gaseous SeMe(tBu), name: (tert-butyl)(methyl)selenium | PBE0-D3(BJ)//ωB97X-D3(BJ) (remark: not checked against measurements) | IP_ad 7.82 eV
reaction Al(C2H5)2(hfac)* → Al(C2H5)2* + hfac* on Al/Cu-terminated η2-CuAl(001) (axes b < c < a), hfac: hexafluoroacetylacetonate | RPBE//rev-vdW-DF2 (remark: a lower path, on which other bonds change too, may exist; only an estimate, as no saddle converged) | activation energy from the adsorbed reactant 1.70 eV | ETS − E(gas-phase reactant) 1.01 eV
gas-phase oxygen transfer NbHCp2 + N2O → NbH(O)Cp2 + N2 | ωB97M-V//ωB97X-D3(BJ) (remark: this method missed its lab check on activation energies; a far lower saddle may exist) | ΔH‡(298 K) relative to separated reactants on the triplet surface -41.5 kJ mol⁻¹
the gas-phase ligand exchange SiHCl3 + Si(CH3)3(N(CH3)2) → SiCl3N(CH3)2 + SiH(CH3)3 | ωB97X-D3(BJ) | entropy change from separated reactants to the transition state on the singlet potential energy surface at 298 K and 1 bar -209.3 J/(mol K) | zero-point energy of the singlet transition state relative to the separated reactants 10.4 kJ mol⁻¹
an N vacancy with added 2 H near the interface of SiO2 on the polar faces of GaN, 1.3 Å into the GaN from interface 1, the Ga face, (0001), of GaN against SiO2 | DFT-HSE06 (remark: one site in one model; the passivant doesn't stay bonded at the defect; the defect moves or rebonds away from this site; its depth differs with its charge; this method missed its lab check) | Fermi-contact term A_iso for Ga-69, atom of highest spin density, q = +2 3333.5 MHz
α-cristobalite SiO2(101) with 4.9 single silanols per nm², V atom (in ClHO2V; bonded to 2 O and Cl, and to O of the surface) of the adsorbed product of the step O-VOCl2* + H2O → O-VOCl(OH)* + HCl (earlier: VOCl3 binds at O-H and loses Cl as HCl), coverage 0.61 per nm² | r2SCAN on r2SCAN+rVV10 geometries (remark: the product may have lower forms) | ground-state QTAIM charge of V 2.14 e
hydroxylated α-Al2O3(0001) slab carrying 15.3 bridging OH groups per square nanometre, reaction O-H* + TaF5 → O-TaF4* + HF (first ligand exchange), cell area 1.37 nm² | rev-vdW-DF2//r2SCAN+rVV10 (remark: not checked against measurements) | energy of reaction ΔEr (reactants and products both separated) -1.35 eV | net energy change for adsorption plus surface reaction, starting from separated reactants and excluding product desorption -2.05 eV | energy required to desorb the gaseous product 0.70 eV
Si vacancy near the interface of SiO2 on the (1-100) face of 4H-SiC, 4-fold C-coordinated site in 4H-SiC, 1.9 Å away from interface 1 | DFT-HSE06 (remark: one site in one model; the defect moves or rebonds away from this site; its rebonding leaves an atom further out short of a bond; a broken-symmetry spin state; this method missed its lab check) | thermodynamic transition level ε(+1/0) relative to the 4H-SiC valence band maximum 1.82 eV | EC − E(+1/0) for 4H-SiC 1.31 eV | (+1/0) charge transition level above the a-SiO2 VBM 3.97 eV | trap depth below the conduction band of amorphous SiO2, +1/0 transition 3.50 eV
Ga1 N1, tin-manganese pair (Sn_Ga–Mn_Ga), charge 0, spin 5/2, about C1 symmetry, nucleus: Ga with 4 N at 1.90 to 1.96 Å, 3.17 Å from the atom with the most spin, mean of 2 alike | r2SCAN on HSE06 geometries (remark: the isotropic part lacks core polarization; in a test radical the isotropic part was over 25% off the all-electron value) | A_iso(⁶⁹Ga) 11.0 MHz | b(⁶⁹Ga) (axial hf term, A∥ = a + 2b) 0.61 MHz
gas-phase ion-pair formation e⁻ + MoCl2(NCMe)2 → MoCl(NCMe)2⁺ (rearranged) + Cl⁻ + e⁻, NCMe: acetonitrile | ωB97M-V//ωB97X-D3(BJ) (remark: not checked against measurements) | Eth (thermochemical, 0 K) 6.07 eV
substitutional Cu on the Al site at the RuAl(110)/Ti(0001) coincidence interface, one solute atom per 1.26 nm², with Ti strained -2.2% and -4.2% to fit a 10:18 surface-cell match at 5.3° rotation | RPBE (remark: the same calculation in r2SCAN missed its lab check; an idealized interface, with no sites tried inside the Ti; a lower structure may exist; a lower, rearranged form isn't counted; the conductor would break within itself first) | Rice-Wang embrittlement energy per solute atom, signed negative for embrittlers and positive for cohesion enhancers, solute ending up on the Ti fracture surface 1.39 eV
the aqueous equilibrium [Sc(H2O)7]³⁺ + Cl⁻ ⇌ [ScCl(H2O)5]²⁺ + 2 H2O | ωB97M-V/SMD//B3LYP-D4 with no outer waters (remark: this method missed its lab check; the method's mean absolute error on like measurements is 9.3 log units) | log₁₀ K_bind (25 °C) 9.8 | standard free energy of reaction (ΔG°_r, 25 °C) -55.8 kJ mol⁻¹
NiCl2(ads) on the mixed Ni–Si termination of NiSi(010) (unit cell edges b < a < c) | optB88-vdW//rev-vdW-DF2 (remark: the same calculation in rev-vdW-DF2 missed its lab check on binding energies; some starts fell apart, so it may be short-lived) | harmonic Gibbs free energy of adsorption at 10 Pa and 200 °C -2.39 eV | harmonic Gibbs free energy of adsorption at 10 Pa and 300 °C -2.13 eV | harmonic Gibbs free energy of adsorption at 10 Pa and 400 °C -1.86 eV
gas-phase reaction Ru(CH2CHCH2)2(COD) + Si2H6 → RuH(CH2CHCH2)(COD) + CH2CHCH2SiH2SiH3, cod: 1,5-cyclooctadiene | ωB97M-V//ωB97X-D3(BJ) (remark: not checked against measurements) | reaction enthalpy ΔHr (298 K) 72.0 kJ mol⁻¹ | reaction Gibbs energy ΔrG at 100 °C and 1 bar 45.1 kJ mol⁻¹ | reaction Gibbs energy ΔrG at 200 °C and 1 bar 38.9 kJ mol⁻¹ | reaction Gibbs energy ΔrG at 300 °C and 1 bar 32.8 kJ mol⁻¹ | reaction Gibbs energy ΔrG at 400 °C and 1 bar 26.9 kJ mol⁻¹
amorphous HfO2 with 6.7 F/nm², ligand transfer F* + SiCl3(CH3) → Cl* + SiFCl2(CH3), which hands Cl to a top Hf atom (originally bonded to 5 F and 1 O), 1.19 nm² supercell | transition-state theory on r2SCAN+rVV10 (remark: this method missed its lab check on barriers; one patch of a glass that a learned potential made; the barrier may be largely the molecule's release from another site; the surface is metastable, as it has a lower form) | log10 of the rate per vacant site in s⁻¹ for barrier crossing from the gas phase, 1 Torr and 150 °C -1.7 | log10 of the rate per vacant site in s⁻¹ for barrier crossing from the gas phase, 1 Torr and 250 °C -1.4 | log10 of the rate per vacant site in s⁻¹ for barrier crossing from the gas phase, 1 Torr and 350 °C -1.1 | log10 of the first-order rate constant in s⁻¹ for reaction of the adsorbed reactant at 150 °C 1.7 | log10 of the first-order rate constant in s⁻¹ for reaction of the adsorbed reactant at 250 °C 3.6 | log10 of the first-order rate constant in s⁻¹ for reaction of the adsorbed reactant at 350 °C 4.9
amorphous multicomponent oxide with In, Ga and Zn cations in a mole ratio of 1:3:2, O atom (bonded to 1 In and 2 Ga at 1.83 to 2.12 Å), quenched, defect-free, sample ID 8 | DFT-r2SCAN (remark: such values missed their lab check; a learned potential made the glass) | ¹⁷O quadrupolar coupling constant C_Q 4.93 MHz | asymmetry ηQ of the quadrupole coupling tensor 0.31
reaction of SiH3N(CH3)2 with Si2Cl6 to form CH3N(CH3)SiH2SiCl3 and SiHCl3 in the gas phase | ωB97X-D3(BJ) | Si-Si distance (new bond in the first product) 2.33 Å | Si-Si Mayer bond order (new bond in the first product) 0.90 | Hirshfeld (stockholder) charge on the silicon atom at the site of reaction in the first product 0.28 e | r(Si–H) for the bond formed in the second product 1.47 Å | second-product Mayer bond order for the newly created Si–H bond 0.94 | net charge on Si in the second product from Hirshfeld population analysis 0.35 e
Al3 Nb1 in I4/mmm, no. 139, nitrogen interstitial defect, most favorable position, N surrounded by 5 Al and 1 Nb atoms, supplied by NH3 decomposition with H2 evolution | DFT-r2SCAN (remark: not checked against measurements) | solution energy E_sol excluding zero-point energy 1.69 eV | dissolution energy including zero-point vibrational energy 1.27 eV
InGaZnO4:Hf (R3m) at a doping concentration of 4.9×10²⁰ cm⁻³ (4% of Zn replaced), crystalline, Ga and Zn in distinct layers, ordered neutral dopants, lattice constants fixed at pristine r2SCAN values, SOC neglected | LAK on r2SCAN geometries (remark: the same calculation in HSE06 missed its lab check) | optical bandgap increase with EF raised rigidly in the undoped host bands to give the same electron count 1.119 eV | optical effective mass for the same electron doping modeled by a rigid Fermi-level shift in the undoped host 0.417 m₀ | bare plasma energy for the same number of electrons in the rigid bands of the undoped host 1.80 eV
wurtzite Al0.67Sc0.33N with 2.08% of the anions replaced by As, fully relaxed, one Al32Sc16N47As SQS, uniform switching through the layered hexagonal (P6_3/mmc) structure | DFT-r2SCAN (remark: the same calculation in r2SCAN+rVV10 missed its lab check; real films switch at far lower fields) | intrinsic coercive field for forward switching, from the steepest slope of the energy path 16.0 MV/cm | intrinsic Ec from the steepest slope of the path (backward) 15.4 MV/cm
amorphous form of In2O3, O atom (bonded to 4 In; 3.61 Å from the defect) at interstitial H (charge +1; as a hydroxyl; nearest metals In at 2.4 Å, In at 2.4 Å, In at 2.5 Å, In at 2.7 Å and In at 3.5 Å) | DFT-r2SCAN (remark: not checked against measurements; a learned potential made the glass; the structure isn't a minimum in HSE06; without the cell's charged background, about 0.2 eV higher per unit of positive charge; with the core hole its sign may differ) | initial-state ΔBE(O 1s) vs. the O mean in the defect-free film 0.14 eV | change in the atom's initial-state O 1s binding energy on introducing the defect 0.17 eV
amorphous multicomponent oxide with In, Ga and Zn cations in a mole ratio of 1:4:1, O atom (bonded to 3 Ga; 3.30 Å from the defect) at interstitial H (charge -1; as H on metal; nearest metals Ga at 1.6 Å, Zn at 2.4 Å, Ga at 2.8 Å, Zn at 2.9 Å and Ga at 3.0 Å) | DFT-r2SCAN (remark: such values missed their lab check; a learned potential made the glass; usually not the lowest form at this charge) | ¹⁷O quadrupolar coupling constant C_Q 5.20 MHz | asymmetry ηQ of the quadrupole coupling tensor 0.46
β-Ga2O3 in C2/m, Se on O's site, on the O site with 4 Ga neighbours at a mean 2.01 Å, net spin 1 μB at charge +5 and 0 μB at charge +4 | DFT-HSE06 (remark: it has rearranged away from the named sites; one charge is never the lowest (negative U); an unsure charge correction; from an extrapolated curve; such barriers missed their lab check, and real ones can be far lower) | classical electron capture barrier at charge +5 from the configuration coordinate diagram 0.77 eV
reaction SiH2I2* → SiHI2* + H* on Si-terminated CoSi2(111) precovered with 0.7 iPr-dad per nm², 1.49 nm² cell, iPr-dad: 1,4-diisopropyl-1,4-diazabutadiene | r2SCAN+rVV10//rev-vdW-DF2 (remark: not checked against measurements) | reaction energy with each species adsorbed separately -1.61 eV